Computed values

splitting of CH3NH2* into CH3NH* and H* on the NbSi2(10-12) facet by non-spin-polarized r2SCAN+rVV10//rev-vdW-DF2 (remark: the same calculation in rev-vdW-DF2 missed its lab check; these minima needn't be the lowest) → forward energy barrier measured from the nearest reactant-side minimum along the reaction path 0.959 eV, barrier of the reverse reaction from the nearest minimum on the product side of the transition state 0.700 eV
the reaction MoHO2F* → MoO2F* + H* on Mo(110) by non-spin-polarized r2SCAN+rVV10//rev-vdW-DF2 in VASP (remark: the same calculation in rev-vdW-DF2 missed its lab check; these minima needn't be the lowest) → forward energy barrier measured from the nearest reactant-side minimum along the reaction path 0.190 eV, barrier of the reverse reaction from the nearest minimum on the product side of the transition state 0.334 eV